Computed values

The (110) face of RuRhAlSi (space group F4̄3m, No. 216) (4.2 Å thick) was studied in DFT-r2SCAN (remark: doubtful), where its density of states within about 0.2 eV of the Fermi level equals 0.633 states/eV per atom.